At the r2SCAN meta-GGA level, complex of one oxygen vacancy and 2 hydrogen atoms near the a-HfO2/a-SiO2 interface (2.7 Å into the amorphous HfO2 from interface 1) (remark: one site in one model; includes a wider rearrangement of the stack; a lower structure may be missing; the passivant doesn't stay bonded at the defect; not checked against measurements) shows a passivation energy gain relative to 2 free H atoms (positive = bound), for the Fermi level at E_V in a-HfO2 of 8.55 eV.

According to HISS, a near-interface O vacancy complexed with 2 H atoms at o-Hf0.5Zr0.5O2(100)/a-Al2O3 (0.7 Å into the amorphous Al2O3 from interface 1) (remark: one site in one model; not checked against measurements) has an energy required to remove 2 H as free atoms, with the charge staying at +1 of 3.96 eV, an energy required to remove 2 H as free atoms, with the charge staying at 0 of 6.28 eV and a binding energy (positive if bound) relative to 2 free H atoms (Fermi level at the CBM of orthorhombic Hf0.5Zr0.5O2) of 6.28 eV.

At the HISS level, complex of one oxygen vacancy and 2 hydrogen atoms near the a-La2O3/a-SiO2 interface (6.0 Å into the amorphous SiO2 from interface 1) (remark: one site in one model; not checked against measurements) shows an energy required to remove 2 H as free atoms, with the charge staying at +1 of 4.87 eV, an energy required to remove 2 H as free atoms, with the charge staying at 0 of 5.83 eV, a total energy gain from adding 2 free H atoms, with the Fermi level in the middle of the gap of amorphous La2O3 of 5.83 eV and a passivation energy gain relative to 2 free H atoms (positive = bound), for the Fermi level at E_C in a-La2O3 of 5.83 eV.

According to HISS, an O vacancy with added 2 H near the interface of SiO2 on the polar faces of 4H-SiC (5.0 Å into the amorphous SiO2 from interface 1, the Si face, (0001), of 4H-SiC against SiO2) (remark: one site in one model; the passivant doesn't stay bonded at the defect; not checked against measurements) has an energy required to remove 2 H as free atoms, with the charge staying at +2 of 5.72 eV, an energy required to remove 2 H as free atoms, with the charge staying at +1 of 4.58 eV and a binding energy (positive if bound) relative to 2 free H atoms (Fermi level at the VBM of 4H-SiC) of 5.72 eV.

At the r2SCAN meta-GGA level, complex of one oxygen vacancy and 2 hydrogen atoms near the a-Al2O3/a-SiO2 interface (2.6 Å into the amorphous Al2O3 from interface 1) (remark: one site in one model; a nearby site is lower; a lower state of another sort isn't counted; a lower structure may be missing; the passivant doesn't stay bonded at the defect; includes a wider rearrangement of the stack; not checked against measurements) shows an energy required to remove 2 H as free atoms, with the charge staying at +2 of 5.88 eV.

According to HISS, an N vacancy with added 2 H near the interface of Si3N4 on the polar faces of GaN (1.4 Å into the GaN from interface 1, the Ga face, (0001), of GaN against Si3N4) (remark: one site in one model; the passivant doesn't stay bonded at the defect; its depth differs with its charge; not checked against measurements) has an energy required to remove 2 H as free atoms, with the charge staying at +3 of 7.31 eV, an energy required to remove 2 H as free atoms, with the charge staying at +2 of 5.62 eV, a binding energy vs. 2 free H atoms (bound if > 0), Fermi energy at the valence-band maximum of GaN of 7.31 eV and an energy released on binding 2 free H atoms, E_F at mid-gap of GaN of 4.97 eV.

At the HSE06 hybrid DFT level, an O vacancy with added 2 H near the interface of Al2O3 on GaN(0001) (0.8 Å into the amorphous Al2O3 from interface 1, the Ga face, (0001), of GaN against Al2O3) (remark: one site in one model; not checked against measurements) shows an energy required to remove 2 H as free atoms, with the charge staying at +1 of 3.43 eV, an energy required to remove 2 H as free atoms, with the charge staying at 0 of 4.62 eV and an E_b relative to 2 isolated H atoms (E_b > 0 if bound), E_F at the conduction band minimum of GaN of 4.62 eV.

According to r2SCAN+rVV10, an O vacancy with added 2 H near the interface of amorphous Al2O3 on SnO(001) (2.7 Å into the SnO from interface 1) (remark: one site in one model; not checked against measurements) has an energy required to remove 2 H as free atoms, with the charge staying at 0 of 4.59 eV.

At the HISS level, an O vacancy with added 2 H near the interface of SiO2 on the polar faces of Al0.25Ga0.75N (1.0 Å into the amorphous SiO2 from interface 1, the metal face, (0001), of Al0.25Ga0.75N against SiO2) (remark: one site in one model; not checked against measurements) shows an energy required to remove 2 H as free atoms, with the charge staying at +1 of 5.14 eV, an energy required to remove 2 H as free atoms, with the charge staying at 0 of 6.29 eV and an E_b relative to 2 isolated H atoms (E_b > 0 if bound), E_F at the conduction band minimum of Al0.25Ga0.75N of 6.03 eV.